First-principles data

r²SCAN+rVV10 gives tetragonal AgMgBeAlTe$_4$ (I$\bar{4}$, tetragonal) a shear modulus G of 20 GPa and an elastic modulus (E) of 53 GPa.

r2SCAN meta-GGA gives rhombohedral Sr$_8$MnGe (R3m, rhombohedral) a shear modulus G of 10 GPa and an elastic modulus (E) of 25 GPa.

r²SCAN+rVV10 predicts that PbSn3O8 (P2/m) has a shear modulus G of 83 GPa and an elastic modulus (E) of 219 GPa.

r²SCAN+rVV10 gives orthorhombic SrIn$_2$AsP (Pnma, orthorhombic) a shear modulus G of 36 GPa and an elastic modulus (E) of 88 GPa.

r²SCAN+U predicts that LiNiO2 (P21/m) has a shear modulus G of 87 GPa and an elastic modulus (E) of 215 GPa.

r2SCAN meta-GGA predicts that orthorhombic GaTaO$_4$ (Cmmm, orthorhombic) has a shear modulus G of 110 GPa and an elastic modulus (E) of 283 GPa.

r2SCAN meta-GGA predicts that tetragonal CaLaInO$_2$ (I4mm, tetragonal) has a shear modulus G of 20 GPa and an elastic modulus (E) of 50 GPa.

r²SCAN+rVV10 gives monoclinic Cs(OF$_2$)(PF$_6$) (P2$_1$/m, monoclinic) a shear modulus G of 3 GPa and an elastic modulus (E) of 9 GPa.

r²SCAN+U gives monoclinic TlCuO (C2/c, monoclinic) a shear modulus G of 5 GPa and an elastic modulus (E) of 13 GPa.

r²SCAN+U gives scheelite-type LuVO$_4$ a shear modulus G of 67 GPa and an elastic modulus (E) of 177 GPa.

DFT (PBEsol) predicts that cubic ordered Hf$_{0.5}$Ti$_{0.5}$Nb (F$\bar{4}$3m, cubic) has a shear modulus G of 16 GPa and an elastic modulus (E) of 47 GPa.

r²SCAN+U gives orthorhombic Sr$_2$CuO$_3$ (Immm, orthorhombic) a shear modulus G of 61 GPa and an elastic modulus (E) of 154 GPa.

r2SCAN meta-GGA predicts that cubic Mg$_3$GaN (Pm$\bar{3}$m, cubic) has a shear modulus G of 59 GPa and an elastic modulus (E) of 142 GPa.

r2SCAN meta-GGA gives monoclinic CsMn$_4$O$_8$ (Cm, monoclinic) a shear modulus G of 67 GPa and an elastic modulus (E) of 175 GPa.

DFT (PBEsol) predicts that rhombohedral YBiCl$_6$ (R3, rhombohedral) has a shear modulus G of 2 GPa and an elastic modulus (E) of 6 GPa.

r2SCAN meta-GGA predicts that orthorhombic HfSn$_2$O$_6$ (Pnnm, orthorhombic) has a shear modulus G of 102 GPa and an elastic modulus (E) of 263 GPa.

r²SCAN+rVV10 predicts that PoTe (P3221) has a shear modulus G of 17 GPa and an elastic modulus (E) of 43 GPa.

r2SCAN meta-GGA gives Co3Ni (Pm-3m) a shear modulus G of 87 GPa and an elastic modulus (E) of 230 GPa.

r2SCAN meta-GGA predicts that SrAlSi5 (Pnma) has a shear modulus G of 54 GPa and an elastic modulus (E) of 131 GPa.

r2SCAN meta-GGA predicts that rhombohedral LiCa$_4$Tl$_3$ (R$\bar{3}$m, rhombohedral) has a shear modulus G of 22 GPa and an elastic modulus (E) of 54 GPa.

r²SCAN+rVV10 predicts that tetragonal Mg$_2$CuAgSb$_2$ (I$\bar{4}$c2, tetragonal) has a shear modulus G of 31 GPa and an elastic modulus (E) of 80 GPa.

r2SCAN meta-GGA predicts that hexagonal Sc$_2$TlC (P6$_3$/mmc, hexagonal) has a shear modulus G of 59 GPa and an elastic modulus (E) of 146 GPa.

r2SCAN meta-GGA predicts that monoclinic Ta$_2$FeNi$_4$ (C2/m, monoclinic) has a shear modulus G of 86 GPa and an elastic modulus (E) of 227 GPa.

r2SCAN meta-GGA gives triclinic TmY$_7$Ac$_8$O$_{24}$ (P1, triclinic) a shear modulus G of 56 GPa and an elastic modulus (E) of 148 GPa.